DFT results

[PBEsol ΔSCF on r2SCAN+rVV10 geometries] am-HfO2 with a surface F concentration of 6.7 at./nm², surface F atom (bonded to Hf; 1.8 Å below the adsorbate-free surface's top heavy atom) beside intact adsorbed Mo(CO)6, areal coverage of 0.84 per square nanometer (remark: its lab check passed, but had no case like this; one small patch, and a learned potential made the glass; the surface is metastable, as it has a lower form): F 1s BE (vs. E_vac of the adsorbate-free surface, one-point calibration to experiment) = 690.26 eV